{"formula": "gaseous MoCl2(NCMe)2", "case": "name: bis(acetonitrile)dichloromolybdenum", "xc": "binary-encounter-Bethe (BEB) theory on G0W0 levels//ωB97X-D3(BJ)", "remark": "not checked against measurements", "maximum total electron ionization cross section σ_max [Å²]": 29.2, "peak position of the electron-impact ionization cross section [eV]": 67}
{"formula": "N/F anion-codoped Pca21 HfO2, N on 3.12% and F on 3.12% of the anion sublattice", "case": "crossing pathway (O through the cation planes, via Pbcm), uniform ferroelectric switching in a Hf32O60N2F2 supercell at zero stress", "xc": "GGA-PBEsol", "remark": "not checked against measurements", "polarization switching barrier [meV per formula unit]": 163.6, "energy of the switched state referenced to the as-built state, dopants staying on the same sites [meV per formula unit]": 11.1, "P_s along c (ΔP/2) [μC/cm2]": 66.5}